Calculated properties

Formula	Symmetry	Functional	Theoretical density [g/cm3]	Cohesive energy [eV/atom]	DOS at the Fermi level [per eV per atom]	experiment
W5Si3	I4/mcm	r2SCAN meta-GGA	14.60	6.89	0.46	density 14.56 g/cm³ (W5Si3-type, D8m, X-ray)